DFT results

Na2Cu5Si4O14 (P-1); r²SCAN+U; ΔE$_f$ -2.1 eV per atom
BaSrO2 (R-3m), interstitial Ga; r²SCAN (remark: may include the filling of a band, with the framework broken); binding energy for single-Ga insertion -4.61 eV